DFT results

crystal	symmetry	system	functional	remark	result	measured
Cr3Sn4Sb3O20	Cmm2, #35	-	r²SCAN	-	cell volume per atom 11.3 Å^3/atom	-
GdAl23GeSi5O48	Pm	-	HSE	-	theoretical band gap Eg 6.19 eV	-
Ba16Y7AuMo8O48	C2/m, #12	-	r²SCAN+U	-	cell volume per atom 14.9 Å^3/atom	-
CaCoRuSi2	P4/nmm, #129	-	r²SCAN	-	cell volume per atom 15.7 Å^3/atom	-
Ba3Ir2O9	P6_3/mmc, #194	-	r²SCAN	-	net spin moment 0.00 μB/atom	-
Ga7P7H3Cl3(010) surface	Pmn2_1, #31	-	band alignment in G0W0 (on r²SCAN's bands)	-	E_vac − E_VBM at the G0W0 level 7.32 eV; depth of the G0W0 conduction band minimum below the vacuum level at the most stable surface 4.37 eV	-
Ag2MgSiSe3S	Cm, #8	-	r²SCAN	-	hydrogenic donor binding energy 39.2 meV; effective Bohr radius of a hydrogenic donor 21.8 angstrom; static dielectric constant for point-charge screening 8.4	-
Cd6GeTe8(301) surface	Imm2, #44	-	r²SCAN+rVV10	-	specific surface energy 0.29 J m-2	-
La2HfRuO6(010) surface	P2_1/c, #14	-	r²SCAN	-	specific surface energy 1.45 J m-2	-
KNaSrTeI2	Ibam, #72	-	r²SCAN+rVV10	-	density ρ 3.88 g/cc; decomposition energy ΔEd (compound minus competing phases) 44 meV per atom; E_coh 3.25 eV atom⁻¹	-
Ge2(SO3)(SeO3)3(02-21) surface	R-3, #148	-	r²SCAN+rVV10	-	specific surface energy 0.89 J m-2	-
α-Al2O3	-	neutral vacancy on the O sublattice (V_O), O-rich chemical potentials	GGA-PBEsol	-	energy of formation 6.92 eV	-
Cu3VSe4	Fmm2	(001) surface	r²SCAN	may be polar	specific surface energy 0.26 J m-2	-
RbHf2Zr2N5	R-3m, #166	-	r²SCAN+rVV10	-	B0 179 GPa	-
Ag5Bi4Se4S5	I4/mmm, #139	-	r²SCAN+rVV10	-	net spin moment 0.00 μB/atom	-
Co3B	Pnma	-	r²SCAN	-	density ρ 8.43 g/cc; decomposition energy ΔEd (compound minus competing phases) 36 meV per atom; E_coh 5.20 eV atom⁻¹; DOS(EF) 0.78 per eV per atom	density 8.13 g/cm³ (orthorhombic)